Computed values

Formula  Space group  System  Theory  Remark  Result  observed
AlFeCo2  Fm-3m, No. 225  -3% biaxial strain in the (001) plane  LDA  -  net magnetic moment 1.14 μB/atom  unstrained AlFeCo2 (Fm-3m): saturation moment per atom = 1.38 μB (at 4.2 or 5 K)
CuAu3Mn2  P4/mmm, No. 123  -  LDA (VWN)  -  net magnetic moment 0.00 μB/atom  -
AlGaS2  P-6m2, No. 187  -  LDA  -  elastic constant C13 10.54 GPa; elastic constant C33 33.89 GPa; elastic constant C44 9.93 GPa; Poisson's ratio (Hill average) 0.241  -
Sn3Zn2SeSTe3  Cm  -  TM  -  hole mass (harmonic mean over directions) 0.416 m_e  -
AuRhTi4  P4/mmm, No. 123  -  r²SCAN  -  density of states within about 0.2 eV of the Fermi level 0.521 states/eV per atom; Drude plasma energy (mean over directions) 3.342 eV; Drude plasma energy (in the basal plane) 3.657 eV; Drude plasma energy (along c) 2.601 eV; resistivity times mean free path, ρλ (mean over directions) 17.61 10⁻¹⁶ Ω m²; resistivity times mean free path, ρλ (in the basal plane) 14.55 10⁻¹⁶ Ω m²  -
chalcopyrite SnCdP2  -  -  PBEsol  -  formation energy -0.09 eV/atom  formation enthalpy = -89.8 kJ/mol
Ga2AlNP2  I-4m2  -3% uniaxial strain along [001]  r²SCAN  -  energy relative to the unstrained cell 5.247 meV/atom; uniaxial stress, positive in tension -3.131 GPa  -
Sr4SSe3  Pmmm  -  r2SCAN+D3(BJ)-ATM  -  static dielectric constant 10.4  -
Sn2Ni  Fm-3m, No. 225  -  MACE-MPA-0 (machine-learned potential)  -  bulk modulus 75 GPa  -
ScYAs  P4/nmm, No. 129  -  PBEsol  -  phonon-limited resistivity at 300 K 40.7 μΩ cm  -
V2NiSi2  Immm  -  LDA  -  volume 12.1 Å³/atom  -
1T-PtSe2  P-3m1  +1.5% uniaxial strain along [11-20]  rVV10  -  density of states within about 0.2 eV of the Fermi level 0.274 states/eV per atom; mean Fermi velocity 3.980 10⁵ m/s; energy relative to the unstrained cell 1.738 meV/atom; uniaxial stress, positive in tension 1.692 GPa  -
B4Se4ClF3  Amm2, No. 38  -  SevenNet-l3i5+D3(BJ) (machine-learned potential)  -  volume 23.1 Å³/atom  -
KH2N  Cm, No. 8  -  revTPSS  -  computed band gap 2.31 eV  -
As4Se4IBr3  Cm  -  MACE-MPA-0+D3(BJ) (machine-learned potential)  -  formation energy -0.40 eV/atom  -
Sr4BaO5  C2/m, No. 12  -  PBEsol  doubtful  mean electron effective mass 0.51 m_e  -
ZrV2S5Te  P3m1, No. 156  -  HSE06+D3(BJ)  -  density of states within about 0.2 eV of the Fermi level 0.092 states/eV per atom; spin polarisation near the Fermi level 51.84 %; largest spin moment on one atom 1.259 μB  -
GaSiP  R3m  -  MACE-MPA-0 (machine-learned potential)  -  formation energy -0.26 eV/atom  -
CsClF6  R-3m, No. 166  -2% uniaxial strain along [11-20]  HSE06  -  volume 19.2 Å³/atom  -
In2GaNaCl6  R-3, No. 148  -  mBEEF  -  volume 26.8 Å³/atom  -
Rh2CuNb3  C2/m, No. 12  -  r²SCAN  -  mean distance from Rh to its 12 nearest neighbours 2.788 Å; mean distance from Cu to its 12 nearest neighbours 2.791 Å  -
MgGeN2  R-3m  -  LDA  -  hole mass (harmonic mean over directions) 0.699 m_e  -
AgBS2  I-42d, No. 122  -  r²SCAN  -  highest zone-centre vibration of the computed cell 646.7 cm⁻¹  -
Pb4Br4ICl3  Cm, No. 8  -  r2SCAN+rVV10  doubtful: the cell and its end members may not have kept one structure  energy of mixing from PbBrI and PbBrCl in the P21/m structure 27.06 meV/atom  -